First-principles data

Calculations on HfTaRe (space group Imma) with GGA-PBE yield a volume of 19 Å³/atom.

Calculations on Hg₂MnReO₆ (space group No. 225) with SevenNet-0 (machine-learned potential) (remark: not the ground state) yield a bulk modulus of 109 GPa.